Calculated properties

DySCl (space group Pmmn) was studied in r2SCAN+rVV10, where its rigidity modulus equals 18 GPa and its modulus of elasticity in tension equals 46 GPa.
Within r2SCAN, the (100) surface of LuAlO3 (space group Ia-3) (remark: may be polar) is found to have a specific surface energy of 2.28 J/m².
ordered NaGe0.5Si0.5S2 (space group Pmn21) was studied in HSE06, where its atomic volume equals 24.1 Å^3/atom.
The (001) facet of Zr4N2H (space group C2/m) was studied in r2SCAN, where its specific surface energy equals 1.57 J/m².
Within r2SCAN, Mo4P5 (space group I41md) is found to have a theoretical E_gap of 0.00 eV.
Within HSEsol, FeGe16Si6O44(PO4) (space group C2) is found to have an enthalpy of formation of -2.06 eV atom⁻¹.
Mg6PdTe35O78 (space group P1) was studied in HSE06, where its theoretical band-gap energy (incl. SOC) equals 1.94 eV.
Sr2CoMnSi2O10 (space group P21) was studied in r2SCAN, where its net spin moment equals 0.00 μB per atom.